Q: What does ωB97M-V//ωB97X-D3(BJ) give for the gas-phase dissociative electron attachment e⁻ + MoCl3(NEt2) → MoCl3⁻ + NEt2 (remark: not checked against measurements)?
A: The thermochemical threshold energy at 0 K is 0.30 eV.